Simulation summary

When LiC5H3O4N2·H2O (space group P1) is calculated with r²SCAN+rVV10, the average Bader volume per Li atom is 3.0 Å3, the average Bader volume per C atom is 6.7 Å3, the average Bader volume per O atom is 17.4 Å3, the average Bader volume per N atom is 13.0 Å3 and the average Bader volume per H atom is 2.9 Å3.

We ran hybrid DFT (HSE06) on KAg$_2$NbSe$_4$ (space group Ama2, #40) and found that its computed bandgap energy is 2.14 eV.

When Gd$_3$Mg$_3$HgGa$_2$ (space group P$\bar{6}$2m, #189) is calculated with DFT (r2SCAN), the Gd spin moment magnitude (with SOC) is 7.18 μB.

When Sc5Zr3N8 (space group R-3m) is calculated with DFT (r2SCAN), the Sc 3d projected DOS at the Fermi level (states/eV per Sc atom) is 0.27, the Zr 4d projected DOS at the Fermi level (states/eV per Zr atom) is 0.42 and the N 2p projected DOS at the Fermi level (states/eV per N atom) is 0.073.

We ran DFT (r2SCAN) on Zr2Pt2Zn15 (space group R-3m) and found that its volume per atom is 14.8 Å³ per atom.

We ran DFT (r2SCAN) on KAu$_3$In$_4$ (space group P4/mmm, #123) and found that its bare plasma frequency ω$_{pl}$ is 5.52 eV, its Fermi velocity v$_F$ (rms) is 8.55 ×10⁵ m/s, its figure of merit ρ$_{0λ}$ is 14.7 ×10⁻¹⁶ Ω m², its lowest free-carrier plasma energy is 4.24 eV, its ω$_p$,max is 6.06 eV and its ρ × λ (best axis) is 12.4 ×10⁻¹⁶ Ω m².

We ran DFT (r2SCAN) on La$_2$NiPd$_3$Sb$_4$ (space group P$\bar{4}$m2, #115) and found that its La 5d projected DOS at the Fermi level (states/eV per La atom) is 0.47, its La 4f projected DOS at the Fermi level (states/eV per La atom) is 0.094, its Ni 3d projected DOS at the Fermi level (states/eV per Ni atom) is 0.65, its Pd 4d projected DOS at the Fermi level (states/eV per Pd atom) is 0.21, its Sb 5s projected DOS at the Fermi level (states/eV per Sb atom) is 0.029 and its Sb 5p projected DOS at the Fermi level (states/eV per Sb atom) is 0.30.

We ran DFT (r2SCAN) on YCo4Al (space group P-6m2) and found that its yttrium electric field gradient (V$_{zz}$) is 5.27 ×10²¹ V/m², its EFG asymmetry (Y) is 0.00, its aluminum electric field gradient (V$_{zz}$) is -2.74 ×10²¹ V/m², its EFG asymmetry (Al) is 0.00, its abs(C$_Q$) for Al is 9.72 MHz and its highest NQR transition frequency for Al is 2.92 MHz.